Calculated properties

Nb lattice-matched in-plane to an Rh(111) substrate by rev-vdW-DF2 (remark: the same calculation in r2SCAN+rVV10 missed its lab check on wetting; the program warned about an electronic state) => binding energy per atom of the first monolayer against free atoms (positive if bound) 7.27 eV
reaction SiCl2CH2CHCH2* → CH2CHCH2* + SiCl2* on Si-terminated PtSi(011) (axes b < a < c) by optB88-vdW//rev-vdW-DF2 (remark: not checked against measurements) => reaction energy (each species adsorbed separately) 0.28 eV
reaction CCl2⁺(g) → CCl(g) + Cl⁺(g) by ωB97M-V//ωB97X-D3(BJ) (remark: not checked against measurements) => dissociation energy at 0 K 7.18 eV
bare amorphous InGaZnO4, surface In atom (bonded to 4 O, and to Cl of the adsorbate; 1.2 Å below the adsorbate-free surface's top heavy atom) beside intact adsorbed TiCl4, coverage 0.86 per nm² by HSE06 ΔSCF on r²SCAN+rVV10 geometries (remark: its lab check passed, but had no case like this; one small patch, and a learned potential made the glass) => core-level In 3d5/2 binding-energy shift (relative to the substrate's own line) 0.33 eV
atomic O coadsorbed with 6.0 preadsorbed CH3C per nm² on Rh(111), surface cell area 1.01 nm² by rev-vdW-DF2 => net Bader charge on the adsorbate -0.77 e, work function change on adsorption 0.05 eV, highest harmonic wavenumber of the adsorbate 489 cm-1
NiSi (bare (010) surface, Pnma, b = shortest axis), etch step HBr(g) → Br (on 2 Ni and 1 Si) + H (on 1 Si) (HBr breaking its H-Br bond), 1.13 nm² surface cell by r²SCAN+rVV10 (remark: not checked against measurements; no saddle was found; the barrier from the intact adsorbed state is unknown; the surface is metastable, as it has a lower form) => activation barrier (from the start of the path) 0.00 eV
Pt2Si3 in P6_3/mmc, no. 194 by optB88-vdW//rev-vdW-DF2 (remark: has imaginary modes) => harmonic enthalpy of formation at 298 K -0.432 eV/atom
ordinary-density a-SiO2 from a bond-switching model, with one extra In atom, q = +3, midgap Fermi level, mean over the most stable site in each supercell by HSE06 on r²SCAN geometries (remark: not checked against measurements; the glass is a bond-switching model) => solution energy (against a free In atom) 4.24 eV
amorphous HfO2 with 6.7 OH/nm², reaction [C3H7O]* + HfCp(NMe2)3 → NMe2* + [C3H7O]Hf(C5H5)(NMe2)2 (HfCp(NMe2)3 = (cyclopentadienyl)tris(dimethylamido)hafnium) at a full inhibitor layer of isopropanol (bound by iPrOH + OH* → C3H7O* + H2O; 5.0 per nm²), less one molecule per cell,, 1.19 nm² supercell by r²SCAN+rVV10 (remark: not checked against measurements; from a constrained structure, not a true saddle; one patch of a glass that a learned potential made) => transition-state energy (relative to the separated reactants) 3.42 eV, activation barrier (from the adsorbed state) 4.11 eV
polar orthorhombic Hf0.5Zr0.5O2 (space group 29) with cation-site Dy at 18.8% and compensating O vacancies on 4.69% of the O sublattice, fully relaxed, single Hf13Zr13Dy6O61 SQS by PBEsol (remark: not checked against measurements; the polar phase is strongly distorted; a more distorted form of the stress-free polar phase is lower) => mean optical permittivity 5.09
La–Al co-doped polar o-phase HfO2 (Pca2_1) with La on 6.25% and Al on 6.25% of cation sites, compensated by vacancies on 3.12% of O sites, stress-free, one Hf28La2Al2O62 SQS, monodomain, 1 = long axis, 3 = polarization direction with fluorite as the nonpolar reference by LDA (remark: not checked against measurements; the polar phase is strongly distorted) => piezoelectric constant e33 -1.47 C/m², piezoelectric constant e31 -0.52 C/m², piezoelectric constant e32 -1.73 C/m², piezoelectric constant e15 -0.10 C/m², piezoelectric constant e24 0.71 C/m²
single MoSe2 layer (BcB) between a lower WSe2 layer (AbA) and an upper WSe2 layer (CaC), anion positions in capital letters, lowest plane first, strained to remove the lattice mismatch by rev-vdW-DF2 with spin-orbit coupling (remark: not checked against measurements) => share of the conduction band minimum on layer 2 from the bottom 57 %, share of the conduction band minimum on layer 3 from the bottom 14 %
WOCl4 adsorbed on bare NiAl(110), coverage 1.08 per nm², intact by r²SCAN+rVV10 (remark: this method missed its lab check; partly dissociated, with a bond stretched by over 18%) => adsorption energy (negative if bound) -2.51 eV
ZrO2 (polar orthorhombic, No. 29) doped with Y and Nb on 12.5% and 12.5% of the cation sites respectively, fully relaxed, one Zr24Y4Nb4O64 SQS, uniform switching through the tetragonal P4_2/nmc structure by HSE06 on r²SCAN+rVV10 geometries (remark: not checked against measurements) => switching barrier 21.1 meV per formula unit
gas-phase reaction SbMe3 + H2O → SbMe2(OH) + CH4 by transition-state theory on CCSD(T)//PBE0-D3(BJ) (remark: not checked against measurements; the barrier from the reactants' complex may be much higher) => log10 of the rate per molecule in s⁻¹ under 100 Pa of the co-reactant (200 °C) -18.0, log10 of the rate per molecule in s⁻¹ under 100 Pa of the co-reactant (300 °C) -14.3, log10 of the rate per molecule in s⁻¹ under 100 Pa of the co-reactant (400 °C) -11.7
SiH2OC(CH3)(CHC(CH3)(O)) on Mo(321) by optB88-vdW//rev-vdW-DF2 (remark: the same calculation in rev-vdW-DF2 missed its lab check) => formation energy (against CH4(g), H2O(g), SiH4(g) and H2(g)) 0.52 eV
alpha-quartz SiO2 in P3221, As on Si's site next to interstitial O, in its lowest form at each charge by HSE06 (remark: not checked against measurements) => change in formation energy at a hydrostatic volume change of -1.5% (charge +1, Fermi level at the valence band top) 33 meV, change in formation energy at a hydrostatic volume change of +1.5% (charge +1, Fermi level at the valence band top) -24 meV, change in formation energy at -2% biaxial strain in the (001) plane (charge +1, Fermi level at the valence band top) 15 meV, change in formation energy at +2% biaxial strain in the (001) plane (charge +1, Fermi level at the valence band top) 18 meV, change in formation energy at -1% strain under uniaxial stress along [100] in the most favourable orientation (charge +1, Fermi level at the valence band top) -1 meV, change in formation energy at +1% strain under uniaxial stress along [100] in the most favourable orientation (charge +1, Fermi level at the valence band top) -1 meV
rutile (titanium(IV) oxide), silicon interstitial by r²SCAN with HSE06 band edges + a polaron self-interaction correction (remark: a lower state may be missing; such peaks were too low in GaN) => emission peak if radiative (hole capture at charge +3) 2.56 eV
iridium monosilicide in Pnma, no. 62, iridium self-interstitial by RPBE (remark: the same calculation in r2SCAN missed its lab check on diffusion in compounds; the perfect crystal would probably distort at 0 K; a lower path may exist; the crystal distorts easily, so it may depend on the cell) => migration barrier (along a) 2.01 eV, migration barrier (along c) 2.01 eV
gas-phase ligand exchange between TiF4 and AlH3 to form TiHF3 and AlH2F by ωB97X-D3(BJ) => reaction entropy at 298 K and 1 bar 26.2 J/(mol K), zero-point contribution to the reaction enthalpy 2.3 kJ/mol
beta-Si3N4 in P63/m, O on N's site next to a vacancy of Si, charge -3, on the N site with 3 Si at 1.73 Å, atom: O with 2 Si at 1.62 to 1.63 Å, part of the defect by r²SCAN => Bader charge of O (ground state) -1.62 e
Ru in P63/mmc, free-standing 0.64 nm thick (0001) film, 3 atomic layers, 300 K, current along [1-100] by PBEsol + non-self-consistent spin-orbit coupling on rescaled r²SCAN geometries (remark: not checked against measurements) => ballistic conductance per width 13.3 G₀/nm, ballistic conductance per cross-sectional area 1.62 ×10¹⁵ S/m², ratio to the bulk's ballistic conductance per area 1.15, ratio to the bulk's conductivity (at the same constant relaxation time) 0.982
NH3 on clean Cu(110), adsorbed as the whole molecule, 0.93 per square nanometre by vdW-DF2 => shortest bond from adsorbate N to surface Cu 2.14 Å
B2H6 adsorbed on bare Si(100), with buckled dimers (p(2×2)), coverage 0.85 per nm², intact by ωB97M-V//r²SCAN+rVV10 (remark: the same calculation in r2SCAN+rVV10 missed its lab check; at best metastable, as a reacted form is lower in r2SCAN+rVV10) => adsorption energy (negative if bound) -0.48 eV